compound, space group, case, method, remark, result
ZrCuAl, "P-6m2, no. 187", "Cu_{Al}[0], 36-atom simulation cell, with respect to the elemental phases", HSE06, doubtful: it includes the strain energy of another functional's geometry, formation energy 1.53 eV
Na2Ta2SeS3(11-20) surface, "P3m1, no. 156", d_slab = 5.1 Å, HSE06, doubtful, work function 3.50 eV